DFT results

## clean Mo(110) surface, hexafluoroacetylacetone (enol) adsorbed, surface cell area 1.12 nm²
rev-vdW-DF2//r²SCAN+rVV10 results
remark: this method missed its lab check on desorption
non-dissociative adsorption energy (negative if bound): -3.14 eV

## hydroxyl-terminated α-Al2O3(0001) at a bridging OH coverage of 15.3 nm⁻², surface O atom (bonded to Al, and to W of the adsorbate; 0.5 Å above the adsorbate-free surface's top heavy atom) beside the adsorbed product of the step O-H* + WF6 → O-WF5* + HF, at a coverage of 0.73/nm²
PBEsol ΔSCF on r²SCAN+rVV10 geometries results
remark: its lab check passed, but had no case like this; the product may have lower forms
O 1s core-level binding energy (CLBE, from the surface's pre-adsorption vacuum level, aligned to one measured peak): 535.76 eV
O 1s relative binding energy (substrate line set to zero): 1.41 eV